Calculated properties

aluminum nitride, Mg_Al–V_N, charge +1, spin 1/2, about Cs symmetry, nucleus: Al with 4 N at 1.84 to 1.90 Å, 3.16 Å from the atom with the most spin
functional: HSE06
remark: the isotropic part lacks core polarization
principal ²⁷Al hyperfine value (smallest in size): 5.68 MHz
principal ²⁷Al hyperfine value (middle in size): 5.70 MHz
principal ²⁷Al hyperfine value (largest in size): 6.77 MHz

α-alumina (R3̄c, No. 167), Taᵢ defect, charge +2, spin 1/2, about Ci symmetry, nucleus: Al with 6 O at 1.80 to 2.01 Å, 2.9 Å from the atom with the most spin, mean of 2 alike
functional: HSE06
remark: this charge is never the stable one; the isotropic part lacks core polarization
principal ²⁷Al hyperfine value (smallest in size): 8.21 MHz
principal ²⁷Al hyperfine value (middle in size): 8.46 MHz
principal ²⁷Al hyperfine value (largest in size): 10.1 MHz